Crystal & Case & Functional & Remark & Result \\
\hline
interstitial F near the interface of amorphous Al2O3 on amorphous InGaZnO4 & 6.3 Å into the amorphous InGaZnO4 from interface 2, bonded to 2 In at charge +1, bonded to 2 In + 1 Zn at charge -1 & HISS & one site in one model; includes a wider rearrangement of the stack; involves a charge at which the stack's own anions bond to each other; the defect moves or rebonds away from this site; not converged with the cell's size; its depth differs with its charge; the same calculation in HSE06 missed its lab check & transition level above valence band of amorphous InGaZnO4 (+1/-1) 1.92 eV \\
a Ga vacancy with added H near the interface of amorphous HfO2 on amorphous InGaZnO4 & 1.0 Å into the amorphous InGaZnO4 from interface 1 & TASK & one site in one model; a metastable level in HSE06; the glass itself may hold the carrier; the defect moves or rebonds away from this site; includes a wider rearrangement of the stack; the same calculation in HSE06 missed its lab check & transition level above valence band of amorphous InGaZnO4 (-1/-2) 0.08 eV \\
C substituting for O near the a-SiO2/a-InGaZnO4 interface & 1.7 Å into the amorphous InGaZnO4 from interface 1 & DFT (r2SCAN) & one site in one model; a metastable level in HSE06; the glass itself may hold the carrier; includes a wider rearrangement of the stack; an unsure charge correction; the same calculation in HSE06 missed its lab check & transition level above valence band of amorphous InGaZnO4 (+5/+4) 0.36 eV \\